| crystal | system | theory | remark | result |
|---|---|---|---|---|
| H atom loss from gaseous CH2(SiCl3)2 to form SiCl3CHSiCl3 | parent molecule: bis(trichlorosilyl)methane | PBE0-D3(BJ)//ωB97X-D3(BJ) | not checked against measurements | ΔE_diss(0 K) 4.13 eV |
| (0001) face of beta-Si3N4 carrying 6.0 NH2 sites and 6.0 NH sites per nm² | band of the C-H stretch of CH3 bonded to N (the highest in wavenumber of 3 such; one mode per cell) at the reacting site after the step N-H* + SiMe2(NMe2)2 → N-SiMe(NMe2)2* + CH4, 1.5 nm² cell | rev-vdW-DF2 | not checked against measurements; the product may have lower forms | IR band intensity per simulation cell (electric field along the surface normal) 4.2 km/mol |